Formula  Case  Theory  Remark  ν̃_harm of the band's lowest-wavenumber component [cm^-1]  ν̃_harm of the band's highest-wavenumber component [cm^-1]  Harmonic IR band position for out-of-plane polarization [cm^-1]  Harmonic frequency for in-plane polarization [cm^-1]
amorphous SiO2 surface model (OH coverage = 4.1 nm⁻²)  band of the bend of CH bonded to two C and Ru (mixed with the C-C stretch of CH bonded to two C and Ru; the 3rd highest in wavenumber of 4 such; 2 modes per cell) at the reacting site before the step O-H* + O-Ru(C5H5)* → (O)2Ru* + CpH (earlier: RuCp2 binds at O-H and loses Cp as CpH), 1.5 nm² cell  r2SCAN+rVV10  such values missed their lab check in r2SCAN+rVV10; one small patch, and a learned potential made the glass  999  1015  1000  1014